Calculations on gaseous BClBr2 (name: dibromochloroborane) with ωB97M-V//ωB97X-D3(BJ) yield a B 2p share of the extra electron's orbital in the relaxed anion of 38 %, a Br 4p share of the extra electron's orbital in the relaxed anion of 20 %, a B 2s share of the extra electron's orbital in the relaxed anion of 18 %, a Cl 3p share of the extra electron's orbital in the relaxed anion of 9 %, a share of the extra electron's orbital in the relaxed anion that lies outside the free atoms' occupied shells of 14 % and a root-mean-square radius of the extra electron's orbital in the relaxed anion of 1.9 Å.

Calculations on the electron-induced ion-pair dissociation of gaseous Ir(CO)(PH<sub>3</sub>) into CO⁺ and Ir(PH<sub>3</sub>)⁻ with ωB97M-V//ωB97X-D3(BJ) (remark: not checked against measurements; unsure, as CCSD(T) disagrees; a ground state's spin is unsure) yield a thermochemical threshold energy at 0 K of 16.00 eV.

Calculations on one He atom in vitreous InGaZnO<sub>4</sub> (at one cell's bottleneck, in a ring of 3 Ga, 1 Zn and 4 O atoms, centred 1.67 Å from the nearest atom of the undisturbed glass, closest contact He to O 2.05 Å, at the transition state) with r2SCAN+rVV10 (remark: a learned potential made the glass) yield a Bader charge of He of -0.05 e, a largest displacement of an atom of the glass of 0.45 Å and a strain energy of the glass of 0.37 eV.

With DFT (r2SCAN), we obtain for a hydroxyl's H at interstitial H (charge +1) in non-crystalline In–Ga–Zn oxide with [In]:[Ga]:[Zn] = 2:1:2 (remark: such values missed their lab check, which had only other elements; a learned potential made the glass; some sites aren't minima in HSE06; some sites include a lasting rearrangement of the glass) a size of the quadrupole coupling C_Q of ²H (mean over 14 sites) of 0.229 MHz, a size of the quadrupole coupling C_Q of ²H (lowest of 14 sites) of 0.149 MHz, a size of the quadrupole coupling C_Q of ²H (highest of 14 sites) of 0.299 MHz, a scatter (1σ) of the size of the quadrupole coupling C_Q of ²H (over 14 sites) of 0.040 MHz, a size of the quadrupole coupling C_Q of ²H (mean over the 3 sites where its O is bonded to 2 In and 1 Zn) of 0.205 MHz and a size of the quadrupole coupling C_Q of ²H (mean over the 3 sites where its O is bonded to 1 In and 1 Zn) of 0.231 MHz.

Calculations on the reaction O-H* + MoO2Cl2 → O-MoO2Cl* + HCl at a full inhibitor layer of 3-hexyne (bound by hexyne + H* → C6H11*; 2.7 per nm²), less one molecule per cell, on a-TiO<sub>2</sub> slab with 4.1 surface OH per nm² (1.46 nm² cell, gas at 10 Pa) with transition-state theory on rev-vdW-DF2//r2SCAN+rVV10 (remark: not checked against measurements; an unconfirmed saddle; one patch of a glass that a learned potential made; the separated products may be too high; with estimated vibrations) yield a log10 of the net rate per site in s⁻¹, ignoring competing reactions (250 °C) of 4.2, a log10 of the net rate per site in s⁻¹, ignoring competing reactions (400 °C) of 4.0 and a log10 of the net rate per site in s⁻¹, ignoring competing reactions (550 °C) of 3.6.

Calculations on an O atom (bonded to 3 In and 1 Ga at 1.90 to 2.29 Å) in amorphous In-Ga-Zn oxide (In:Ga:Zn = 4:2:3) (defect-free, quenched sample 6) with LAK on r2SCAN geometries (remark: such values missed their lab check; a learned potential made the glass) yield a quadrupole coupling C_Q of ¹⁷O of 3.57 MHz.

Calculations on Mn replacing Cu at the metastable configuration of the θ-CuAl<sub>2</sub> Σ5 (310)[001] symmetric tilt GB (substituting for Cu 3.0 Å from the boundary plane, one solute atom per 0.91 nm²) with DFT (r2SCAN) (remark: not checked against measurements) yield a segregation energy from a substitutional site in bulk CuAl2 (negative if bound) of -0.09 eV.

With PBE0-D3(BJ)//ωB97X-D3(BJ), we obtain for gaseous GaH3(PMe3) (name: trihydrido(trimethylphosphine)gallium) (remark: not checked against measurements; the ion is at best metastable; a dipole-bound anion wouldn't show in this basis) an adiabatic electron affinity (the anion is in loosely held pieces) of -0.45 eV.

With PBE0-D3(BJ), we obtain for the gas-phase reaction InH2(iPr) → InH2 + iPr a In-C distance to the leaving ligand in the reactant of 2.181 Å, a total Wiberg-Mayer bond order to the leaving ligand of 0.84, a relaxed force constant of the bond that breaks of 174 N/m, a Bader charge on the leaving ligand in the reactant of -0.36 e and an electronic dissociation energy to unrelaxed fragments of 263 kJ/mol.

With harmonic transition-state theory on r2SCAN+rVV10//rev-vdW-DF2, we obtain for CHC* dissociation to C2* + H* on the (110) face of the γ phase of TiAl, Al-terminated (remark: the same calculation in rev-vdW-DF2 missed its lab check on barriers; the slab's lower magnetic state isn't used) a log10 of the forward rate constant in s⁻¹ (200 °C) of -0.4, a log10 of the forward rate constant in s⁻¹ (300 °C) of 2.0, a log10 of the forward rate constant in s⁻¹ (400 °C) of 3.7 and a log10 of the backward rate constant in s⁻¹ (300 °C, per site at unit coverages) of 3.3.

Calculations on the transition state for diffusion of O into the Si-terminated C54-TiSi2(111) surface (axes a < b < c, the most weakly bound atom of an adsorbed layer of 4.4 O atoms/nm² (3 per cell), with the others left on the surface, between its most stable site on the surface and that up to 2.15 Å deep) with rev-vdW-DF2 (remark: the clean surface is partly reconstructed) yield a largest displacement of a host atom (in the cell, from all its O atoms together) of 1.00 Å and a strain energy of the host lattice (in the cell, from all its O atoms together) of 2.07 eV.

With RPBE on r2SCAN geometries, we obtain for Ti migration by the vacancy mechanism in Ta2N [P-31m] (on Ta's site, paired with a vacancy of Ta, rich limits set by the pure elements or spontaneous vacancies, ignoring other compounds) (remark: the same calculation in r2SCAN missed its lab check; diffusion in real samples may be far faster) an activation energy of diffusion with equilibrium vacancies (Ta-rich) of 5.62 eV and an activation energy of diffusion with equilibrium vacancies (N-rich) of 4.45 eV.

Calculations on Ir-substituting Cl at the [001] symmetric tilt Σ5 (310) grain boundary in CsCl-type IrAl (one solute atom per 0.85 nm²) with DFT (r2SCAN) (remark: not checked against measurements) yield a segregation energy from a substitutional site in bulk IrAl (negative if bound) (most stable site) of -2.25 eV.

Calculations on one Ar atom in amorphous carbon hydrogenated to 36 at.% H (model composition C<sub>96</sub>H<sub>54</sub>) (at one cell's bottleneck, in a ring of 21 C atoms, centred 1.32 Å from the nearest atom of the undisturbed glass, closest contact Ar to H 2.17 Å, at the transition state) with r2SCAN+rVV10 (remark: the glass is a bond-switching model) yield a harmonic wavenumber of the guest with the glass held still (highest mode) of 260 cm-1 and a harmonic wavenumber of the guest with the glass held still (2nd highest mode) of 150 cm-1.

Calculations on SiCl<sub>3</sub>OC(CH<sub>3</sub>)(CHC(CH<sub>3</sub>)(O)) adsorbate on the Co/Si-terminated (110) surface of CoSi<sub>2</sub> with r2SCAN+rVV10//rev-vdW-DF2 (remark: the same calculation in rev-vdW-DF2 missed its lab check; a lower, chelated state may have been missed) yield an adsorption energy (negative if bound) of -2.21 eV and a formation energy (against CH4(g), H2O(g), SiH4(g), HCl(g) and H2(g)) of 0.82 eV.

With HSE06 on r2SCAN geometries, we obtain for an extra Ni atom in amorphous Si3N4 (charge +1, mean over cells) (remark: not checked against measurements; a learned potential made the glass; the guest binds to a flaw of the glass in some cells; a lower path may be missing) a barrier to migrate 10 Å from its lowest site of 2.48 eV.

Calculations on the reaction [C2F3O2]* + Hf(NMe2)4 → NMe2* + [C2F3O2]Hf(NMe2)3* (Hf(NMe2)4 = tetrakis(dimethylamido)hafnium) at a full inhibitor layer of CF3COOH (bound by CF3COOH + OH* → C2O2F3* + H2O; 4.2 per nm²), less one molecule per cell, on a-HfO<sub>2</sub> slab with 6.7 surface OH per nm² (1.19 nm² cell) with r2SCAN+rVV10 (remark: not checked against measurements; from a constrained structure, not a true saddle; one patch of a glass that a learned potential made; the constraint may raise the top) yield a transition-state energy (relative to the separated reactants) of -0.53 eV and an activation barrier (from the adsorbed state) of 0.42 eV.

Calculations on C interstitial near SiO<sub>2</sub> on polar-face 4H-SiC (0.5 Å into the 4H-SiC from interface 1, the Si face, (0001), of 4H-SiC against SiO2, bonded to 2 C + 1 Si at charge +2, bonded to 1 C + 3 Si at charge -2, Fermi level at the VBM of 4H-SiC, against graphite) with DFT (r2SCAN) (remark: one site in one model; not checked against measurements) yield a formation energy (charge +2) of 3.84 eV, a formation energy (charge +1) of 4.10 eV and a formation energy (charge 0) of 5.00 eV.

Calculations on the reaction Ni(acac)2* → Ni(CH3C(O)CHC(CH2)O)(acac)* + H* on Si-terminated NiSi2(111) (acac: acetylacetonate) with rev-vdW-DF2 (remark: this method puts whole depositions too far uphill) yield a reaction energy (each species adsorbed separately) of -1.04 eV.

With r2SCAN+rVV10, we obtain for the band of the rock of CH3 bonded to C (mixed with the rock of CH3 bonded to N; the highest in wavenumber of 3 such; 3 modes per cell) at the reacting site before the step O-H* + O-Hf(NEtMe)3* → (O)2Hf(NEtMe)2* + HNEtMe (earlier: Hf(NEtMe)4 binds at O-H and loses NEtMe as HNEtMe) on a-SiO<sub>2</sub> with 4.1 surface OH sites per nm² (1.5 nm² cell) (remark: not checked against measurements; one small patch, and a learned potential made the glass) an infrared intensity (per cell, field normal to the surface) of 2.0 km/mol.

With rev-vdW-DF2, we obtain for atomic F adsorbed on Cu(100), with half a layer of Cl in fourfold hollows (c(2×2)) (coverage 0.99 per nm²) a shortest bond from adsorbate F to surface Cu of 2.13 Å.

Calculations on gaseous As(NH2)⁺ (doublet, cation of: amidoarsenic) with ωB97X-D3(BJ) yield a As-N distance of 1.719 Å.

Calculations on interstitial O in a stack of orthorhombic Hf0.5Zr0.5O2 between W(001) electrodes with 6.0 more O per nm² (3.0 Å inside the electrode from interface 1, 7.5×10¹³ per cm²) with LAK (remark: one site in one model) yield a Bader charge of the O atom of -1.34 e.

Calculations on the reaction GeH4(g) → GeH3* + H* (dissociative adsorption) at the two atoms of one dimer (bare Si and bare Si) on clean strained Si(001)-(2×1), ε<sub>∥</sub> = +3.0% (2.51 nm² cell) with transition-state theory on HSE06-D3(BJ)//r2SCAN+rVV10 (remark: r2SCAN+rVV10 missed its lab check on barriers) yield a log10 of the rate constant of crossing the barrier in s⁻¹ (from the adsorbed state, 800 °C) of 10.8 and a log10 of the rate constant of crossing the barrier in s⁻¹ (from the adsorbed state, 1000 °C) of 11.0.